We ran PBE (216 sites) and PyCCE on NV⁻ in diamond at (0, 0, +1)% strain, 0.8% ¹³C and found that its isotropic part of the ¹³C hyperfine tensor at C1 is 119 MHz, its average number of nuclear-spin memories per center is 0.283, its effective transverse relaxation time T$_{2}$* is 2.35 µs and its T$_{2}$ is 1.23 ms. We ran PBE (216 sites) and PyCCE on NV⁻ in 3C-SiC, 1.1% ¹³C and 4.7% ²⁹Si and found that its isotropic part of the ¹³C hyperfine tensor at C1 is 53.0 MHz, its average number of nuclear-spin memories per center is 0.684 and its effective transverse relaxation time T$_{2}$* is 0.570 µs.